First-principles data

Calculations on Ta substituting for Ir at the Σ3 (111)[1-10] symmetric tilt grain boundary in CsCl-type IrAl (one solute atom per 0.62 nm²) with DFT-r2SCAN (remark: not checked against measurements) yield a segregation energy from a substitutional site in bulk IrAl (negative if bound) (most stable site) of -1.31 eV.